r²SCAN with HSE06 band edges predicts that In-site Al in bixbyite indium oxide in Ia-3, cubic (lattice site of multiplicity 8 and Wyckoff letter a, bonded to 6 O, bond lengths averaging 2.18 Å) has a maximum stable charge state of 2 e and a q_min (lowest stable charge state) of 0.00 e. one-shot HSE06 on r²SCAN+rVV10 orbitals and geometries predicts that a free-standing (011) film of 8 cation layers cut from monoclinic (P21/c) ZrO2 (with 1 HCl taken up on each face per 38 Å² cell) (remark: not checked against measurements; sensitive to the arrangement of H) has a shift in bulk-based ionization potential from the bare-slab value (averaged over both surfaces) of 1.71 eV. r²SCAN+rVV10 predicts that 4-layer WS2 with AbA CaC BcB CbC stacking (stacking listed bottom to top, anions in uppercase) (remark: not checked against measurements) has a mean on-site electrostatic potential of layer 2 with respect to that of layer 1 (layers labeled from the bottom) of 60.7 mV, a transferred electron density Δn from layer 1 (lower) to layer 2 (upper) of -1.71 ×10¹² cm⁻², a mean on-site electrostatic potential of layer 3 with respect to that of layer 2 (layers labeled from the bottom) of 54.5 mV, a transferred electron density Δn from layer 2 (lower) to layer 3 (upper) of -1.68 ×10¹² cm⁻², a mean on-site electrostatic potential of layer 4 with respect to that of layer 3 (layers labeled from the bottom) of -7.1 mV and a transferred electron density Δn from layer 3 (lower) to layer 4 (upper) of 0.10 ×10¹² cm⁻². rev-vdW-DF2 gives Ni(CH3CH(CH3)NCHCHNC(CH3)CH3)(iPr-dad) adsorbed on Ni(111) (iPr-dad: 1,4-diisopropyl-1,4-diazabutadiene) a shortest bond from adsorbate Ni to surface Ni of 2.34 Å, a closest N(ads)–Ni(surf) contact of 1.91 Å, a closest C(ads)–Ni(surf) contact of 1.98 Å, a longest C-C bond length in the adsorbate of 1.54 Å, a maximum C-N bond length within the adsorbate of 1.51 Å and an adsorbate Ni–N bond length of 1.89 Å. transition-state theory on rev-vdW-DF2 predicts that a single tungsten adatom on the clean tantalum-terminated (0001) surface of θ-TaN (remark: the same calculation in r2SCAN+rVV10 missed its lab check on barriers) has a Γ_hop per path in the easiest direction at 25 °C of 4.3e+06 s⁻¹, a Γ_hop per path in the easiest direction at 100 °C of 5.8e+07 s⁻¹, a Γ_hop per path in the easiest direction at 250 °C of 1.1e+09 s⁻¹ and a Γ_hop per path in the easiest direction at 400 °C of 5.9e+09 s⁻¹. r²SCAN+rVV10//rev-vdW-DF2 predicts that the reaction Pt(CH3)2(cod)(g) + 2 SiH3Cl(g) → PtSi(s) + SiCl2(g) + 4 C2H2(g) + 5 H2(g) + 2 CH3(g) (cod: 1,5-cyclooctadiene) (remark: this method missed its lab check, putting depositions too far uphill) has a ΔE_elec of reaction of 13.41 eV, a reaction free energy at 200 °C with each gas at 1 bar of 5.79 eV, a reaction free energy at 300 °C with each gas at 1 bar of 4.45 eV and a reaction free energy at 400 °C with each gas at 1 bar of 3.10 eV. DFT (LDA) gives yttrium-doped TiO2 anatase with interstitial hydrogen (1 Y in place of Ti and 1 H_int in 8 formula units) (lowest-energy configuration found, zero stress, space group P1, axes of the ideal anatase cell with a ≤ b) (remark: not checked against measurements; includes local shifts around the defects) a mean Ti polar displacement along the a axis of 0.019 Å, an average polar displacement of Ti along b of 0.035 Å and an average polar displacement of Ti along c of 0.044 Å. r²SCAN + T-matrix and Boltzmann transport predicts that Mg-site Na in magnesium oxide (MgO) in Fm-3m, cubic (q = -1, no scattering by free electrons or holes) (remark: this method missed its lab check on dopants that give free carriers; the defect's scattering is probably a little low) has a n_defect for a 10% reduction in κL at 300 K of 1.6e+20 per cm³. r²SCAN + transition-state theory with r²SCAN vibrations gives the silicon adatom on a (011)-oriented, Si-terminated surface of MnP-structure NiSi (most stable bulk-truncated termination) (remark: this method missed its lab check on pure metals' adatoms) a log10 of the defect diffusion coefficient along [100] in cm²/s at 300 °C of -8.2, a lg(δD) for surface mass transport parallel to [100], δD in cm³/s, T = 100 °C, stoichiometric crystal of -20.6, a lg(δD) for surface mass transport parallel to [100], δD in cm³/s, T = 300 °C, stoichiometric crystal of -16.5 and a lg(δD) for surface mass transport parallel to [100], δD in cm³/s, T = 400 °C, stoichiometric crystal of -15.3. PBEsol ΔSCF on r²SCAN geometries predicts that the P–N complex (P_Si–N_C) in 4H-silicon carbide in P6_3mc, hexagonal (4H polytype, charge 0, on the C site with 4 Si at 1.88 to 1.90 Å and the Si site with 4 C at 1.88 to 1.89 Å, atom: N with 3 Si at 1.78 Å, part of the defect) (remark: such values missed their lab check) has a N 1s BE shift referenced to the nitrogen-on-carbon defect with charge +1 of -1.78 eV. rev-vdW-DF2 on r²SCAN+rVV10 geometries predicts that one He atom in non-crystalline HfO2 (lowest-energy site in one cell, centered 2.35 Å from the nearest atom of the pristine glass, shortest contact He–O 2.40 Å) (remark: not checked against measurements; a learned potential made the glass) has a gas insertion energy E_ins (w.r.t. the free gas, negative for binding) of 0.24 eV. transition-state theory on rev-vdW-DF2//r²SCAN+rVV10 gives the etch step *WOF3 + *F → WOF4(g) (the W is an adatom, and takes F from the terrace) on W(110) with 8.0 F per nm² on its terrace (1.13 nm² cell) (remark: not checked against measurements; the products lie above the transition state) a log10[k(25 °C)/s⁻¹] for crossing the barrier of -2.7, a log10[k(250 °C)/s⁻¹] for crossing the barrier of 3.7 and a log10[k(600 °C)/s⁻¹] for crossing the barrier of 7.1. PBE0-D3(BJ)//ωB97X-D3(BJ) gives the gas-phase reaction MoO2Br2 + H2O2 → MoO2(OOH)Br + HBr (remark: the same calculation in ωB97M-V missed its lab check on activation energies) an enthalpy barrier at 298 K with respect to the free reactants on the singlet potential energy surface of 38.8 kJ mol⁻¹. DFT (r2SCAN) predicts that a Zn atom (bonded to 4 O; 3.38 Å from the defect) at an O vacancy (charge 0; the missing O was bonded to 1 In, 1 Ga and 1 Zn; nearest metals Zn at 1.5 Å, Ga at 1.6 Å, In at 2.5 Å, Ga at 3.1 Å and Ga at 3.1 Å) in amorphous multicomponent oxide with In, Ga and Zn cations in a mole ratio of 1:3:2 (remark: such values missed their lab check; a learned potential made the glass) has a ⁶⁷Zn NMR quadrupolar coupling parameter C_Q of 8.0 MHz and an asymmetry ηQ of the quadrupole coupling tensor of 0.42. PBEsol on rescaled r²SCAN geometries gives an unsupported 0.63-nm-thick nanosheet with (100) faces, made of molybdenum (Mo) in Im-3m, cubic (4 ML thick) (remark: not checked against measurements) an energy ΔE above the bulk crystalline phase (T = 0 K) of 1.090 eV per atom and an effective surface energy γ_eff at 0 K (excess energy per nominal area) of 3.57 J/m2. DFT (r2SCAN) gives an O vacancy near the interface of SiO2 on the polar faces of 4H-SiC (3.8 Å into the amorphous SiO2 from interface 2, the C face, (000-1), of 4H-SiC against SiO2, at a site bonded to 2 Si) (remark: one site in one model; shallow levels aren't counted) a most stable defect charge state at the valence-band edge of 4H-SiC of 2 e and a stable charge state at the CBM of 4H-SiC of 0.00 e. rev-vdW-DF2 gives an ordered monolayer of the alkyne C8H6 (R-C≡CH → RCC* + ½ H2, R = phenyl) on adsorbate-free Cu(111) surface (remark: this kind of calculation missed its lab check) a surface density that minimises the energy per adsorbed molecule (3.64, 4.55 and 5.21 compared) of 4.55 molecules/nm². PBE0-D3(BJ) predicts that the gas-phase reaction MgCl(NCO) → MgCl + NCO has a reactant Mg-N distance to the leaving group of 1.861 Å, a Wiberg-Mayer bond order to the leaving group (total) of 0.29, a compliance-based force constant of the bond that breaks of 290 N/m, a Bader charge of the leaving ligand in the reactant of -0.88 e and a vertical electronic dissociation energy (unrelaxed fragments) of 453 kJ mol⁻¹. rev-vdW-DF2//r²SCAN+rVV10 gives Si(nPr)Cl3 adsorbed on amorphous SiO2 with 4.1 OH per nm² (molecular adsorbate, areal density 0.69 nm⁻²) (remark: the same calculation in r2SCAN+rVV10 missed its lab check; one small patch, and a learned potential made the glass; the surface is metastable, as it has a lower form) an E_slab+ads − E_slab − E_ads,free of -0.79 eV. B2GP-PLYP-D3(BJ)//ωB97X-D3(BJ) predicts that Cl2O → ClO + Cl (gas phase) (remark: not checked against measurements) has a D_0 of 1.37 eV. HSE06+rVV10 on r²SCAN+rVV10 geometries gives single In atom on unsupported graphene with a six-carbon pore, one hexagon in size, whose 6 pore-edge atoms are substituted by O (remark: not checked against measurements; leaving the opening costs more) a through-plane migration barrier across the sheet from the landing site of 0.00 eV. harmonic transition-state theory on rev-vdW-DF2 gives dissociation of adsorbed CHNH2 into CNH2* and H* on Si-terminated CoSi2(111) (remark: this method missed its lab check on barriers) a log₁₀ of the forward rate constant kf (s⁻¹) at 200 °C of 5.2, a log₁₀ of the forward rate constant kf (s⁻¹) at 300 °C of 6.7, a log₁₀ of the forward rate constant kf (s⁻¹) at 400 °C of 7.8 and a lg(k_rev/s⁻¹) at 300 °C, site-normalised, unit coverages of 5.6. ωB97M-V//ωB97X-D3(BJ) predicts that the gas-phase reaction MoH2Cp2 + B(OH)(OSiH3)2 → MoH(OB(OSiH3)2)Cp2 + H2 (second reactant: a molecular model of boron's hydroxyl; surface modeled: silica) (remark: not checked against measurements) has an enthalpy barrier at 298 K with respect to the free reactants on the singlet potential energy surface of 167.9 kJ mol⁻¹. PBEsol on rescaled r²SCAN geometries predicts that an unsupported nanowire of diameter 0.83 nm with its axis along [10-10], made of tungsten carbide (WC) in P-6m2, hexagonal (26 atoms per unit cell, composition W13C13) (remark: not checked against measurements) has an energy ΔE above the bulk crystalline phase (T = 0 K) of 1.453 eV per atom and an effective surface energy γ_eff at 0 K (excess energy per nominal area) of 4.65 J/m2.